Computed values

With GGA-PBEsol, we obtain for a Pb substitutional on Ga in NaIn2GaF6 [Fm-3m, cubic] (1/4 substitution) a net spin magnetisation per cell of 1 Bohr magnetons and a maximum site-projected spin moment of 0.091 Bohr magnetons.
With HSE, we obtain for an Ag substitutional on Ta in Ba4Ta2O9 [P6_3/m, hexagonal] (1/4 substitution) a calculated largest gap near E_F of 2.855 eV and a calculated occupied-unoccupied gap of 2.745 eV.
Calculations on TiNbWRu [Pmmm] with r2SCAN+SOC yield a density of states within about 0.4 eV of the Fermi energy of 0.578 states/eV per atom.
Calculations on Sc3SiSe2 [C2/c, monoclinic] with PET-OMat-S (machine-learned potential) yield a lowest optical phonon frequency at Γ (imaginary shown as negative) of 105.2 cm-1.
With HSE, we obtain for an Al2B3As3Sb2(010) slab [Imm2, orthorhombic] (5.6 Å thin film) (remark: doubtful: the cells may differ in a second way, such as a distortion that only some of them made, so their differences needn't come from the stated change) a workfunction of 4.66 eV.
Calculations on K2Li2TiSe4 [C222] with r2SCANh yield a calculated energy band gap of 2.77 eV.
Calculations on CaCu2As2 [P4/nmm, tetragonal] with SevenNet-0 (machine-learned potential) (remark: without LO-TO splitting) yield a highest-frequency Γ mode without LO–TO splitting of 232 cm-1.
With r²SCAN, we obtain for neutral Cu on the Zn site in Hf3Cu2Zn3 [P-62m, hexagonal] (24-atom cell, chemical potentials of the pure elements) an E_f of 0.27 eV.
With WC, we obtain for V8AlGe2 [C2/m] a calculated energy band gap of 0.00 eV.
Calculations on a (100) thin film of TiCoPtGa (~10 Å thick) with GGA-PBEsol yield a unit-cell edge length a of 3.855 Å, a b-axis lattice constant of 7.187 Å, a mean NN distance of 2.528 Å and a height difference Δz between the highest and lowest atoms of 8.241 Å.
With vdW-DF2, we obtain for the (100) surface of CrAs2 [C2/m] (15.3 Å film) a calculated energy band gap of 0.00 eV.
Calculations on InAl4PSb4 [I-4] with MACE-MPA-0+D3(BJ) (machine-learned potential) yield a lowest optical phonon frequency at Γ (imaginary shown as negative) of 67.43 cm-1.